DFT results

formula; symmetry; case; method; remark; result
Y2CI2; P-3m1; interstitial H; a hydrogen-like model (on r2SCAN+rVV10's band mass); a hydrogen-like estimate; "depth of the deepest CTL from the closest band edge 0.01 eV; donor depth below E_c 0.01 eV"
monoclinic SiSeS; P21/c, monoclinic; Cl on the S site; r2SCAN+rVV10, against HSE06's band edges; -; "depth of the deepest CTL from the closest band edge 1.78 eV; dopant donor ionisation energy from the conduction-band edge 1.91 eV; E_A − E_V 2.54 eV"
triclinic Sc4Hf3O12; P-1, triclinic; Mg interstitial; r2SCAN, against HSE06's band edges; -; depth of the deepest CTL from the closest band edge 0.92 eV
monoclinic Mg2Si2As3P; C2, monoclinic; Na on the Mg site; r2SCAN, against HSE06's band edges; -; "depth of the deepest CTL from the closest band edge 0.38 eV; E_A − E_V 0.38 eV; peak position of the acceptor luminescence band 1.05 eV"